{"compound": "TlZnCl3", "space_group": "C2/m", "system": "neutral Tl vacancy, 30-atom cell, from the pure elements", "method": "GGA-PBEsol", "ΔEf [eV]": 2.62}
{"compound": "Cs2Li2HfSe4", "space_group": "C222, orthorhombic", "system": "neutral oxygen interstitial defect, 36-site supercell, all Δμ = 0 relative to the elemental phases", "method": "BLYP", "remark": "doubtful: it includes the strain energy of another functional's geometry", "ΔEf [eV]": -1.36}
{"compound": "SnGe4SiN8", "space_group": "F-43m", "system": "neutral N vacancy (next to 3 Ge and 1 Si), 28-atom cell, from the pure elements", "method": "r²SCAN", "ΔEf [eV]": 3.63}
{"compound": "SnGe7Si4", "space_group": "Pm", "system": "neutral Si-on-Ge antisite (site 1 of 7), 24-atom cell, from the pure elements", "method": "GGA-PBEsol", "ΔEf [eV]": 0.06}
{"compound": "Ta2Nb2VN5", "space_group": "P-6m2, hexagonal", "system": "neutral vanadium-on-tantalum antisite defect, 40-site supercell, all Δμ = 0 relative to the elemental phases", "method": "SOGGA", "remark": "doubtful: it includes the strain energy of another functional's geometry", "ΔEf [eV]": 0.35}
{"compound": "SnGe6Se3Te4", "space_group": "Cm, monoclinic", "system": "neutral hydrogen interstitial defect, 56-site supercell, all Δμ = 0 relative to the elemental phases", "method": "r2SCAN+SOC", "remark": "doubtful: it includes the strain energy of another functional's geometry", "ΔEf [eV]": 1.05}
{"compound": "Tl2Sn2S3", "space_group": "C2/c", "system": "neutral Sn vacancy, 28-atom cell, from the pure elements", "method": "OFR2", "remark": "doubtful: it includes the strain energy of another functional's geometry", "ΔEf [eV]": 1.43}
{"compound": "SnZnGe2O6", "space_group": "R3, rhombohedral", "system": "neutral missing tin atom, 40-site supercell, all Δμ = 0 relative to the elemental phases", "method": "DFT-LDA", "remark": "doubtful: it includes the strain energy of another functional's geometry", "ΔEf [eV]": -2.55}
{"compound": "HfTiPt2Se8", "space_group": "P2/m, monoclinic", "system": "neutral missing platinum atom (site 1 of 2), 24-site supercell, all Δμ = 0 relative to the elemental phases", "method": "MS-B86bl", "remark": "doubtful: it includes the strain energy of another functional's geometry", "ΔEf [eV]": 3.33}
{"compound": "LiVO2", "space_group": "I41/amd, tetragonal", "system": "neutral missing lithium atom, 32-site supercell, all Δμ = 0 relative to the elemental phases", "method": "r²SCAN", "ΔEf [eV]": 2.47}
{"compound": "CaB2S4", "space_group": "Cc, monoclinic", "system": "neutral missing calcium atom, 42-site supercell, all Δμ = 0 relative to the elemental phases", "method": "N12", "remark": "doubtful: it includes the strain energy of another functional's geometry", "ΔEf [eV]": 5.79}
{"compound": "Ag6Cu", "space_group": "I4/mmm", "system": "neutral Ag vacancy (site 2 of 3), 35-atom cell, Cu-rich", "method": "SOGGA11", "remark": "doubtful: it includes the strain energy of another functional's geometry", "ΔEf [eV]": 0.54}
{"compound": "La2Pd4GeAs3", "space_group": "P-4m2", "system": "neutral As interstitial, 30-atom cell, from the pure elements", "method": "N12", "remark": "doubtful: it includes the strain energy of another functional's geometry", "ΔEf [eV]": 1.69}
{"compound": "Y3ScO6", "space_group": "Cmc21", "system": "neutral Y-on-Sc antisite, 40-atom cell, from the pure elements", "method": "GGA-PBEsol", "ΔEf [eV]": 0.44}
{"compound": "TlBi2Cl7", "space_group": "P-1, triclinic", "system": "neutral missing thallium atom, 40-site supercell, all Δμ = 0 relative to the elemental phases", "method": "HSE", "remark": "doubtful: it includes the strain energy of another functional's geometry", "ΔEf [eV]": 3.23}
{"compound": "Sr2Pt4Ga3Bi", "space_group": "C222, orthorhombic", "system": "neutral missing strontium atom, 30-site supercell, all Δμ = 0 relative to the elemental phases", "method": "r²SCAN", "ΔEf [eV]": 3.74}
{"compound": "Al7P3As4", "space_group": "P1, triclinic", "system": "neutral arsenic-on-phosphorus antisite defect (site 3 of 3), 28-site supercell, all Δμ = 0 relative to the elemental phases", "method": "AM05", "remark": "doubtful: it includes the strain energy of another functional's geometry", "ΔEf [eV]": 0.28}
{"compound": "Li4Ca3Si2N6", "space_group": "C2/m, monoclinic", "system": "neutral missing nitrogen atom (4-fold site), 30-site supercell, all Δμ = 0 relative to the elemental phases", "method": "MACE-MPA-0 (machine-learned potential)", "ΔEf [eV]": 3.85}
{"compound": "Hf3SnSSe7", "space_group": "P3m1", "system": "neutral Sn-on-Hf antisite (site 3 of 3), 36-atom cell, from the pure elements", "method": "rVV10", "ΔEf [eV]": 3.42}
{"compound": "HfAuAl", "space_group": "F-43m, cubic", "system": "neutral hafnium interstitial, 48-site supercell, all Δμ = 0 relative to the elemental phases", "method": "r2SCAN+D3(BJ)-ATM", "remark": "doubtful", "ΔEf [eV]": 2.15}
{"compound": "Bi2Sb2Te3", "space_group": "R-3m, rhombohedral", "system": "neutral tellurium-on-antimony antisite defect, 28-site supercell, all Δμ = 0 relative to the elemental phases", "method": "GGA-PBEsol", "ΔEf [eV]": 0.64}
{"compound": "Ga3PAs2", "space_group": "C2221, orthorhombic", "system": "neutral arsenic-on-gallium antisite defect (next to 2 As and 2 P), 24-site supercell, all Δμ = 0 relative to the elemental phases", "method": "HSE", "remark": "doubtful: it includes the strain energy of another functional's geometry", "ΔEf [eV]": 2.77}
{"compound": "HfTaNb6", "space_group": "Amm2, orthorhombic", "system": "neutral tantalum-on-niobium antisite defect (site 2 of 4), 32-site supercell, all Δμ = 0 relative to the elemental phases", "method": "r2SCAN+SOC", "remark": "doubtful: it includes the strain energy of another functional's geometry", "ΔEf [eV]": 0.03}
{"compound": "Au4CuGa2", "space_group": "Pbam, orthorhombic", "system": "neutral missing gold atom (13-fold site), 28-site supercell, all Δμ = 0 relative to the elemental phases", "method": "PET-OMAD-S (machine-learned potential)", "ΔEf [eV]": 0.54}